DFT results

Task: estimate the r²SCAN ΔSCF result for a-InZnO (In:Zn = 2:1) (in the absence of defects) (remark: such values missed their lab check; a learned potential made the glass).
Answer: shift of the mean BE(O 1s) − BE(In 3d) versus crystalline In2O3, averaged over 8 quenched samples -0.12 eV, sample-minus-crystalline In2O3 shift in the mean O 1s − In 3d binding-energy difference, min over 8 quenched samples -0.18 eV, change in the mean O 1s − In 3d binding-energy difference relative to crystalline In2O3, highest of 8 quenched samples -0.05 eV, 1σ of Δ⟨EB(O 1s) − EB(In 3d)⟩ over 8 quenched samples 0.04 eV, shift of the mean BE(O 1s) − BE(Zn 2p) versus crystalline ZnO, averaged over 8 quenched samples -0.53 eV and sample-minus-crystalline ZnO shift in the mean O 1s − Zn 2p binding-energy difference, min over 8 quenched samples -0.63 eV